At the AMSET (on r2SCAN's bands) level, In₄K₃Na₃O₁₂Sc₂ [C2/m, no. 12] (wavelength: 248, thickness: 2000, diameter: 50, bias: 3, gap: HSE06, bands: semilocal) shows an electron drift mobility in the photodiode of 104.5 cm2/V·s and a photodiode hole mobility μh of 3.8 cm2/V·s.
At the AMSET (on r2SCAN's bands) level, lithium silver lead bromide (Li₃Ag₃PbBr₈) [R3̄m, no. 166] (wavelength: 266, thickness: 1200, diameter: 40, bias: 3, gap: HSE06, bands: semilocal) shows an electron drift mobility in the photodiode of 9.0 cm2/V·s and a photodiode hole mobility μh of 1.4 cm2/V·s.
At the AMSET (on r2SCAN's bands) level, BaGe₂N₅P [P2₁2₁2₁, no. 19] shows an electron drift mobility in the photodiode of 23.2 cm2/V·s and a photodiode hole mobility μh of 5.5 cm2/V·s.
At the a device simulation on DFT inputs level, CaSnN2 [R-3m] (wavelength: 355, thickness: 2000, diameter: 50, bias: 3, gap: HSE06, bands: semilocal, electron mobility: 240, hole mobility: 68, shift: 0.3) (remark: with an input set by hand) shows an electron drift mobility in the photodiode of 240.0 cm2/V·s.
According to AMSET (on r2SCAN's bands), calcium cadmium selenide (CaCdSe₂) [R3̄m, no. 166] (wavelength: 355, thickness: 2000, diameter: 50, bias: 3, gap: HSE06, bands: semilocal) has an electron drift mobility in the photodiode of 119.5 cm2/V·s and a photodiode hole mobility μh of 20.2 cm2/V·s.
At the AMSET (on r2SCAN's bands) level, AsHgIZn [Pna2₁, no. 33] (wavelength: 355, thickness: 2000, diameter: 80, bias: 5, gap: HSE06, bands: semilocal) shows an electron drift mobility in the photodiode of 61.0 cm2/V·s and a photodiode hole mobility μh of 9.5 cm2/V·s.
At the AMSET (on r2SCAN's bands) level, CuMg2AlTe4 [I-4] (wavelength: 355, thickness: 2000, diameter: 80, bias: 5, gap: HSE06, bands: semilocal) shows an electron drift mobility in the photodiode of 417.1 cm2/V·s and a photodiode hole mobility μh of 51.7 cm2/V·s.
According to AMSET (on r2SCAN's bands), potassium zinc arsenide (KZnAs) [P6̄m2, no. 187] (wavelength: 630, thickness: 600, diameter: 10, bias: 0.5, gap: HSE06, bands: semilocal) has an electron drift mobility in the photodiode of 627.9 cm2/V·s and a photodiode hole mobility μh of 93.3 cm2/V·s.
According to AMSET (on r2SCAN's bands), strontium bismuth oxide (Sr₂Bi₂O₇) [Imma, no. 74] (wavelength: 430, thickness: 400, diameter: 20, bias: 0.8, gap: HSE06, bands: semilocal) has an electron drift mobility in the photodiode of 64.9 cm2/V·s and a photodiode hole mobility μh of 3.3 cm2/V·s.
According to AMSET (on r2SCAN's bands), rock-salt CaO [Fm3̄m, no. 225] (wavelength: 157, thickness: 2000, diameter: 50, bias: 3, gap: G0W0, bands: semilocal) has an electron drift mobility in the photodiode of 64.2 cm2/V·s and a photodiode hole mobility μh of 16.4 cm2/V·s.
At the AMSET (on r2SCAN's bands) level, Bi12SnO20 [I23] (wavelength: 248, thickness: 2000, diameter: 50, bias: 3, gap: HSE06, bands: semilocal, shift: 1.48) (remark: with an input set by hand) shows an electron drift mobility in the photodiode of 15.2 cm2/V·s and a photodiode hole mobility μh of 8.5 cm2/V·s.
According to AMSET (on r2SCAN's bands), As₂CaO₆ [P3̄1m, no. 162] (wavelength: 200, thickness: 2000, diameter: 80, bias: 5, gap: HSE06, bands: semilocal) has an electron drift mobility in the photodiode of 64.3 cm2/V·s and a photodiode hole mobility μh of 3.0 cm2/V·s.
At the AMSET (on r2SCAN's bands) level, PbSb2O6-type O₆Sb₂Sr [P3̄1m, no. 162] (wavelength: 193, thickness: 2000, diameter: 80, bias: 5, gap: HSE06, bands: semilocal) shows an electron drift mobility in the photodiode of 42.9 cm2/V·s and a photodiode hole mobility μh of 1.0 cm2/V·s.
At the AMSET (on HSE06's bands) level, zinc-blende AsGa [F4̄3m, no. 216] (wavelength: 850, thickness: 600, diameter: 5, bias: 1.2, gap: G0W0, bands: hse06) shows an electron drift mobility in the photodiode of 6012.0 cm2/V·s and a photodiode hole mobility μh of 349.8 cm2/V·s.
According to AMSET (on r2SCAN's bands), HgIBr [Cmc21] (wavelength: 355, thickness: 2000, diameter: 50, bias: 3, gap: HSE06, bands: semilocal) has an electron drift mobility in the photodiode of 5.4 cm2/V·s and a photodiode hole mobility μh of 2.8 cm2/V·s.
According to AMSET (on HSE06's bands), CNSY₃ [P3m1, no. 156] (wavelength: 850, thickness: 600, diameter: 5, bias: 1.2, gap: HSE06, bands: hse06) has an electron drift mobility in the photodiode of 256.8 cm2/V·s and a photodiode hole mobility μh of 52.2 cm2/V·s.